Simulation summary

1. Sr2MgGe2O7 (P-421m): r²SCAN shifted to the HSE06 gap onset of direct absorption at 1 per μm 5.59 eV, calculated onset above band gap 0.10 eV, onset of direct absorption at 10 per μm 6.19 eV, direct absorption at 589 nm 0.00 per μm, efficiency of an ideal solar cell 0.5 μm thick by direct absorption 0.0 %